Computed values

formula; symmetry; functional; cell parameter a [angstrom]; cell parameter along the c axis [angstrom]
MoCoPt₁₄; P4/mmm; r2SCAN meta-GGA; 5.516; 7.932
Ta3S4; P63/m; r2SCAN meta-GGA; 9.655; 3.335